DFT results

When MnFe5CoNi in Immm (-3% biaxial strain in the (001) plane) is calculated with PBEsol, the distance from iron to the furthest atom in its first coordination sphere is 2.413 Å and the strain perpendicular to the (001) plane is 4.372 %.
We ran PBEsol on orthorhombic CoFe₇B₄ in Amm2 and found that its distance from iron to the furthest atom in its first coordination sphere is 2.656 Å.